Task: estimate the r2SCAN with half a core hole result for an O atom (of a hydroxyl; neighbours Ga at 1.90 Å (which has 4 O), In at 2.27 Å (6 O), In at 2.35 Å (6 O); H at 0.972 Å; 0.97 Å from the defect) at interstitial H (charge +1; as a hydroxyl; nearest metals Ga at 2.3 Å, In at 2.6 Å, Ga at 2.7 Å, In at 2.9 Å and In at 2.9 Å) in amorphous InGaO_x (In/Ga = 1/5) (broadening of 1 eV, energy axis shifted so the ZnO peak matches experiment) (remark: not checked against measurements; a learned potential made the glass).
Answer: peak absorption cross section at the oxygen K edge (1st peak out of 4) 1.13 Mb, cross section at the 2nd of 4 maxima in the O K-edge NEXAFS 1.19 Mb, σ_peak (O K-edge XAS, peak 3 of 4) 1.14 Mb and maximum cross-section of the 4th of 4 peaks in the O K-edge absorption spectrum 0.53 Mb

Q: What does PBEsol on HSE06 geometries give for a lithium atom occupying a zinc lattice site next to a copper atom occupying a zinc lattice site (LiZn–CuZn) in ZnO (charge -1, spin 1/2, about Cs symmetry, nucleus: Zn with 4 O at 1.94 to 1.99 Å, 3.13 Å from the atom with the most spin, mean of 2 alike) (remark: the isotropic part lacks core polarization)?
A: The a_iso(⁶⁷Zn) is -6.02 MHz and the ⁶⁷Zn dipolar hyperfine coupling T (A∥ = a_iso + 2T) is -0.81 MHz.

Task: estimate the PBEsol ΔSCF on r2SCAN+rVV10 geometries result for an F atom (bonded to C; F-C 1.37 Å; one of 4 alike) of intact adsorbed hexafluorobutadiene on bare GaAs (110) substrate (surface coverage 0.74 nm⁻²) (remark: its lab check passed, but had no case like this).
Answer: F 1s binding energy (referenced to the vacuum level of the adsorbate-free surface, calibrated to one measured line) 691.59 eV

Q: What does HSE06 ΔSCF on r2SCAN geometries give for an O atom (neighbours Zn at 1.85 Å (which has 3 O), Ga at 1.87 Å (4 O), Ga at 1.91 Å (4 O); 1.99 Å from the defect) at an O vacancy (charge +2; the missing O was bonded to 1 Ga and 2 Zn; nearest metals Zn at 1.8 Å, Ga at 1.9 Å, Zn at 2.2 Å, Ga at 3.1 Å and Zn at 3.4 Å) in amorphous GaZnO_x (Ga/Zn = 1/2) (remark: not checked against measurements; a learned potential made the glass; includes a lasting rearrangement of the glass; without the cell's charged background, about 0.2 eV higher per unit of positive charge)?
A: The O 1s core-level binding energy shift relative to the O average in the defect-free film is 0.63 eV.

Task: estimate the HSE06+D3(BJ)//r2SCAN+rVV10 result for one Sn adatom on unpassivated Si(100) with buckled Si–Si dimers in a p(2×2) arrangement (remark: the same calculation in r2SCAN+rVV10 missed its lab check on metal adatoms; D3's coefficients switch near this geometry).
Answer: adatom adsorption energy, E_ads = E(slab+atom) − E(slab) − E(atom) -3.474 eV

Task: estimate the harmonic transition-state theory on optB88-vdW//rev-vdW-DF2 result for the reaction Ir(EtCp)(cod)* + O* → Ir(cyclo[CH2CH2CHCHCH2CHCHCH])(EtCp)* + OH* on Ir(100) (cod: 1,5-cyclooctadiene) (remark: the same calculation in rev-vdW-DF2 missed its lab check on barriers).
Answer: log10 of the forward rate coefficient in s⁻¹ per surface site at 200 °C, for unit coverages of the reactants 2.9, log10 of the forward rate coefficient in s⁻¹ per surface site at 300 °C, for unit coverages of the reactants 4.6 and log10 of the forward rate coefficient in s⁻¹ per surface site at 400 °C, for unit coverages of the reactants 5.9

Q: What does rev-vdW-DF2//r2SCAN+rVV10 give for the reaction Co(HCOO)* + HCOOH(g) → Co(HCOO)2* + 0.5 H2(g) at the added Co atom (originally bonded to 3 Co) on Co(0001) with an adatom (1.31 nm² cell) (remark: not checked against measurements; a state may be metastable)?
A: The reaction energy of the ligand's uptake is -1.02 eV.

Task: estimate the r2SCAN+rVV10 result for the etch step (*Ge)3GeBr + HF(g) → (*Ge)2GeBrF + *GeH (HF breaking the Ge-Ge back bond) on bromine-terminated germanium (111) with one Ge-Br bond per top-layer atom (1.25 nm² supercell) (remark: not checked against measurements).
Answer: ΔE_ads prior to reaction (< 0 when bound) -0.22 eV and ΔE_r for the best of the sites examined (separated reactants to product) 1.17 eV